Calculated properties

Q: What does r²SCAN+rVV10 give for R-3m Sb2Te2Se(0001) on P42/nmc HfO2(101)?
A: The work of separation per unit area is 0.33 J m-2, the shortest interfacial contact distance is 3.20 angstrom and the dipole potential step across the interface is -0.22 eV.

Q: What does r²SCAN+rVV10 give for cubic RuSi(100) with a NaCl-type ThSe(100) overlayer (remark: this method failed a lab check: work of separation)?
A: The work of separation per unit area is 2.45 J m-2.

Q: What does r²SCAN+rVV10 give for tetragonal MoO2(101) with a face-centered cubic Ag(111) overlayer?
A: The work of separation per unit area is 1.33 J m-2 and the shortest interfacial contact distance is 2.46 angstrom.

Q: What does r²SCAN+rVV10 give for tetragonal AlGaAs2(100) [zincblende (110)] with a monoclinic Co2Al9(101) overlayer (remark: this method failed a lab check: work of separation)?
A: The work of separation per unit area is 1.38 J m-2.

Task: estimate the r²SCAN+rVV10 result for Ba(110)/VB(101).
Answer: interface separation energy 2.11 J m-2, work of adhesion (limited to the metal's work of cohesion) 0.80 J m-2, contact angle (CA) 0 degrees and metal–substrate distance 2.21 angstrom

Task: estimate the r²SCAN+rVV10 result for tetragonal MgF2(100) with a monoclinic Ga2O3(100) overlayer.
Answer: work of separation per unit area 0.91 J m-2, shortest interfacial contact distance 1.93 angstrom and dipole potential step across the interface -1.15 eV

Task: estimate the r²SCAN+rVV10 result for cubic InP(110) with a fcc Cu(110) overlayer (remark: this method failed a lab check: work of separation).
Answer: work of separation per unit area 1.84 J m-2

Task: estimate the r²SCAN+rVV10 result for tetragonal CaO2(001) with an orthorhombic K2S3(010) overlayer.
Answer: work of separation per unit area 0.48 J m-2, shortest interfacial contact distance 2.71 angstrom and dipole potential step across the interface -0.97 eV

Task: estimate the r²SCAN+rVV10 result for hexagonal Sc2O2S(0001) with a L12 HfIr3(111) overlayer (remark: this method failed a lab check: work of separation).
Answer: work of separation per unit area 1.34 J m-2

Task: estimate the r²SCAN+rVV10 result for orthorhombic Bi2GeO5(100) with a cubic Si(100) overlayer.
Answer: work of separation per unit area 2.68 J m-2, shortest interfacial contact distance 1.65 angstrom and dipole potential step across the interface -0.67 eV

Q: What does r²SCAN+rVV10 give for cubic Si(111) with a cubic Ge(111) overlayer?
A: The work of separation per unit interface area is 3.54 J m-2, the shortest interfacial contact distance is 2.39 angstrom and the potential energy step across the interfacial dipole layer is 0.56 eV.

Q: What does r²SCAN+rVV10 give for P6422 TaSi2(0001) on P-3m1 BaMg2Sb2(0001) (remark: this method failed a lab check: work of separation)?
A: The work of separation per unit area is 1.70 J m-2.

Task: estimate the r²SCAN+rVV10 result for cubic CdS(111)A with a rhombohedral InSe(0001) overlayer.
Answer: work of separation per unit area 0.37 J m-2, shortest interfacial contact distance 3.03 angstrom and dipole potential step across the interface -0.39 eV

Task: estimate the r²SCAN+rVV10 result for cubic TiCoSb(110) with a tetragonal BaSrTi2O6(100) [perovskite (110)] overlayer.
Answer: work of separation per unit area 2.12 J m-2, shortest interfacial contact distance 1.85 angstrom and dipole potential step across the interface -0.87 eV

Q: What does r²SCAN+rVV10 give for cubic CaS(100) with a tetragonal BaSrTi2O6(110) [perovskite (100)] overlayer?
A: The work of separation per unit area is 1.75 J m-2, the shortest interfacial contact distance is 2.43 angstrom and the dipole potential step across the interface is 0.07 eV.

Q: What does r²SCAN+rVV10 give for I4/mcm Fe2B(101) on P21/m MoTe2(001)?
A: The work of separation per unit area is 1.16 J m-2, the shortest interfacial contact distance is 2.51 angstrom and the V_CPD is -0.54 eV.